First-principles data

antipolar orthorhombic Pbca HfO2 (in-plane lattice fixed to the polar phase's (101) plane at -2% biaxial strain, most stable orientation of this phase) was studied in r²SCAN+rVV10 (remark: not checked against measurements), where its total energy relative to the ferroelectric orthorhombic (Pca2_1) film equals -29.2 meV per formula unit.
Within HSE06 on r²SCAN+rVV10 geometries, monoclinic (P21/c) Hf0.5Zr0.5O2 with Ga on 6.25% of the cation sites and compensating vacancies on 1.56% of the O sites (clamped to the polar phase's (001) plane at +1% biaxial strain, in its own lowest orientation, one quasi-random Hf15Zr15Ga2O63 cell) (remark: not checked against measurements) is found to have a total energy relative to the ferroelectric orthorhombic (Pca2_1) film of -59.6 meV per formula unit.
tetragonal (P42/nmc) Hf0.5Zr0.5O2 with Y on 6.25% of the cation sites and compensating vacancies on 1.56% of the O sites (clamped to the polar phase's (001) plane at -2% biaxial strain, in its own lowest orientation, one quasi-random Hf15Zr15Y2O63 cell) was studied in HSE06 on r²SCAN+rVV10 geometries (remark: the same calculation in r2SCAN+rVV10 missed its lab check), where its total energy relative to the ferroelectric orthorhombic (Pca2_1) film equals 11.0 meV per formula unit.
ZrO2 + 6.25 at.% Ge (cation basis), orthorhombic Pbca, antipolar (epitaxially strained to the (001) plane of the polar phase at -2% biaxial strain, in its own lowest-energy orientation, single Zr30Ge2O64 SQS) was studied in DFT (PBEsol) (remark: not checked against measurements), where its total energy relative to the ferroelectric orthorhombic (Pca2_1) film equals -5.8 meV per formula unit.
antipolar orthorhombic (Pbca) HfO2 with Ca on 3.12% of the cation sites and compensating vacancies on 1.56% of the O sites (clamped to the polar phase's (001) plane at -1% biaxial strain, in its own lowest orientation, one quasi-random Hf31CaO63 cell) was studied in r²SCAN+rVV10 (remark: not checked against measurements), where its total energy relative to the ferroelectric orthorhombic (Pca2_1) film equals -23.0 meV per formula unit.
orthorhombic antipolar HfO2 (space group No. 61, Pbca) containing barium on 3.12% of its cation sites and charge-balancing oxygen vacancies on 1.56% of its O sites (epitaxially strained to the (111) plane of the polar phase at +2% biaxial strain, in its own lowest-energy orientation, single Hf31BaO63 SQS) was studied in r2SCAN meta-GGA (remark: not checked against measurements), where its total energy relative to the ferroelectric orthorhombic (Pca2_1) film equals -4.8 meV per formula unit.
monoclinic (P21/c) Hf0.5Zr0.5O2 with Sc on 6.25% of the cation sites and compensating vacancies on 1.56% of the O sites (clamped to the polar phase's (111) plane at -2% biaxial strain, in its own lowest orientation, one quasi-random Hf15Zr15Sc2O63 cell) was studied in r2SCAN meta-GGA (remark: not checked against measurements; the monoclinic phase is strongly distorted), where its total energy relative to the ferroelectric orthorhombic (Pca2_1) film equals -8.8 meV per formula unit.
Pca2₁ ZrO2 (in-plane lattice fixed to the polar phase's (111) plane at -3% biaxial strain, most stable orientation of this phase) was studied in r2SCAN meta-GGA (remark: not checked against measurements), where its total energy relative to the ferroelectric orthorhombic (Pca2_1) film equals -0.8 meV per formula unit.
orthorhombic antipolar ZrO2 (space group No. 61, Pbca) containing barium on 3.12% of its cation sites and charge-balancing oxygen vacancies on 1.56% of its O sites (epitaxially strained to the (111) plane of the polar phase at -3% biaxial strain, in its own lowest-energy orientation, single Zr31BaO63 SQS) was studied in r²SCAN+rVV10 (remark: not checked against measurements), where its total energy relative to the ferroelectric orthorhombic (Pca2_1) film equals -33.9 meV per formula unit.
orthorhombic antipolar Hf0.5Zr0.5O2 (space group No. 61, Pbca) containing lanthanum on 6.25% of its cation sites and charge-balancing oxygen vacancies on 1.56% of its O sites (epitaxially strained to the (001) plane of the polar phase at -2% biaxial strain, in its own lowest-energy orientation, single Hf15Zr15La2O63 SQS) was studied in DFT (PBEsol) (remark: not checked against measurements), where its total energy relative to the ferroelectric orthorhombic (Pca2_1) film equals -34.6 meV per formula unit.
Within HSE06 on r²SCAN+rVV10 geometries, HfO2 + 6.25 at.% Ce (cation basis), orthorhombic Pbca, antipolar (epitaxially strained to the (001) plane of the polar phase at +2% biaxial strain, in its own lowest-energy orientation, single Hf30Ce2O64 SQS) (remark: not checked against measurements) is found to have a total energy relative to the ferroelectric orthorhombic (Pca2_1) film of -9.5 meV per formula unit.
Mg-doped monoclinic Hf0.5Zr0.5O2 (P21/c) with Mg on 3.12% of cation sites and charge-compensating vacancies on 1.56% of O sites (epitaxially strained to the (111) plane of the polar phase at +2% biaxial strain, in its own lowest-energy orientation, single Zr16Hf15MgO63 SQS) was studied in r²SCAN+rVV10 (remark: not checked against measurements), where its total energy relative to the ferroelectric orthorhombic (Pca2_1) film equals -11.3 meV per formula unit.